DFT results

WSi2 (tungsten silicide) (I4/mmm, no. 139), Bi impurity, chemical potentials bounded by the elemental phases or spontaneous vacancy formation, competing compounds not considered; r²SCAN (remark: this method missed its lab check; may not be converged with the cell's size; this route is in doubt); Q (V_Si mechanism, equilibrium, W-rich, from the most stable site): 1.40 eV; Q (V_Si mechanism, equilibrium, Si-rich, from the most stable site): 1.87 eV
RuSi (Pm-3m), dissolved Ti, rich limits set by the pure elements or spontaneous vacancies, ignoring other compounds; optB86b-vdW on r2SCAN geometries (remark: the same calculation in r2SCAN missed its lab check); Q (V_Si mechanism, equilibrium, Ru-rich, from the most stable site): 3.56 eV; Q (V_Si mechanism, equilibrium, Si-rich, from the most stable site): 4.16 eV